Crystal & Symmetry & System & Method & Result & experiment \\
\hline
Pb$_{5}$S$_{2}$Se$_{2}$Te & Cm & neutral interstitial Li atom (Li$_{i}$), 30-atom cell & r2SCAN meta-GGA & largest displacement magnitude among host-lattice atoms 0.297 Å & - \\
SiS & Cmc2$_{1}$ & - & r2SCAN+D3(BJ) & length of lattice vector a 3.311 Å; unit-cell edge length b 13.57 Å; lattice constant c 3.930 Å; volumetric mass density 2.262 g/cm3; average nearest-neighbour interatomic distance 2.151 Å; average interlayer spacing 6.786 Å & SiS (phase not stated): density 1.85 g/cm³ \\